{"formula": "SnGeBi4S8", "sg": "C2/m", "case": "sheet, 1 layer", "xc": "rVV10", "average distance from each atom to its closest neighbor [Å]": 2.776, "thickness between the outermost atoms [Å]": 10.04, "lattice constant a [Å]": 4.057, "b lattice parameter [Å]": 7.044}
{"formula": "PdNiGe2", "sg": "P21/m, no. 11", "xc": "PBEsol", "lattice constant a [Å]": 5.559, "b lattice parameter [Å]": 3.484, "lattice parameter c [Å]": 5.984, "density [g/cc]": 8.894, "average distance from each atom to its closest neighbor [Å]": 2.387, "∠(a, c) of the conventional cell [°]": 90.33}
{"formula": "hexagonal Na3P", "sg": "P63/mmc", "case": "(0001) surface, 13.2 Å film", "xc": "PET-MAD-S 1.6 (machine-learned potential)", "surface energy per unit area [J m-2]": 0.4}
{"formula": "InGa2As3 (010) surface", "sg": "Imm2, no. 44", "case": "thickness t = 6.1 Å", "xc": "SevenNet-0+D3(BJ) (machine-learned potential)", "surface energy per unit area [J m-2]": 0.7}